Calculated properties

Compound & Space group & Theory & Elastic constant C33 [GPa] & Elastic constant C44 [GPa] & VRH Poisson's ratio & Vickers hardness (empirical model) [GPa] & Aggregate compressional wave velocity VP [km s⁻¹] & Polycrystalline transverse sound velocity [km s⁻¹] \\
\hline
Al3P2Sb & #156 & GGA-PBE & 139.5 & 33.51 & 0.258 & 5.868 & 6.215 & 3.547 \\